SiOCH, modeled as methylated amorphous SiO₂ with 2.8 Si-CH₃ and 1.4 OH per nm², pentanenitrile adsorbed, 1.45 nm² supercell by transition-state theory on HSE06-D3(BJ)//r2SCAN+rVV10 (remark: not checked against measurements; one patch of a glass that a learned potential made; the slab may have a lower form) → Arrhenius activation energy E_a,des for desorption of the intact molecule, T = 250 °C 0.89 eV, common logarithm of k_des in s⁻¹ for the molecularly adsorbed species leaving intact at 150 °C 7.0, common logarithm of k_des in s⁻¹ for the molecularly adsorbed species leaving intact at 250 °C 9.0, common logarithm of k_des in s⁻¹ for the molecularly adsorbed species leaving intact at 350 °C 10.4, common logarithm of k_des in s⁻¹ for the molecularly adsorbed species leaving intact at 450 °C 11.3
amorphous HfO2 with 6.7 OH per nm², bis(cyclopentadienyl)dimethylhafnium adsorbed on a full inhibitor layer of acetylacetone (enol) (bound by Hacac + OH* → C5H7O2* + H2O; 3.3 per nm²), 1.19 nm² cell by transition-state theory on optB88-vdW//r2SCAN+rVV10 (remark: not checked against measurements; one patch of a glass that a learned potential made; with estimated vibrations) → Arrhenius activation energy E_a,des for desorption of the intact molecule, T = 250 °C 0.73 eV, common logarithm of k_des in s⁻¹ for the molecularly adsorbed species leaving intact at 150 °C 9.0, common logarithm of k_des in s⁻¹ for the molecularly adsorbed species leaving intact at 250 °C 10.7, common logarithm of k_des in s⁻¹ for the molecularly adsorbed species leaving intact at 350 °C 11.8